Simulation summary

Ag2MnF6 in C2/m by PBEsol → highest spin moment of any atom 2.553 μB
rhombohedral SrLaAsSe in R3m, $\mathrm{Bi_{Se}}$ defect, 1/7 substitution by rSCAN → highest spin moment of any atom 0.339 μB
RuNbO4 in I41md, (110) surface, 7.2 Å film by HISS → highest spin moment of any atom 0.765 μB
cubic Cs$_3$SO$_4$F in P$\bar{4}$3m, $\mathrm{Se_{F}}$ defect, 1/4 substitution by mBEEF (remark: doubtful: differences from other cells or methods may come from unequal k-meshes, smearings or other settings) → highest spin moment of any atom 0.524 μB